pristine Ru(0001) compared with an amorphous Si$_3$N$_4$ surface carrying 4.3 NH$_2$ and 4.3 NH groups per nm², initial uptake of bis(ethylcyclopentadienyl)ruthenium after the inhibitor 1,2,4-triazole (100 Pa; a full layer wherever it stays), at 10 Pa precursor; transition-state theory on optB88-vdW//r²SCAN+rVV10 (no better than guessing on published processes) (remark: r2SCAN+rVV10 missed its lab check on sticking probabilities; first steps on ideal surfaces, not a film's selectivity; one patch of a glass that a learned potential made; the slab has a lower form; this approach missed its lab check on selectivity; uptake on Ru(0001) is rough; uptake on Si3N4 is rough); log10 of the uptake rate on Ru(0001) over that on Si3N4 (150 °C) 15.1; log10 of the uptake rate on Ru(0001) over that on Si3N4 (250 °C) 12.2; log10 of the uptake rate on Ru(0001) over that on Si3N4 (350 °C) 16.4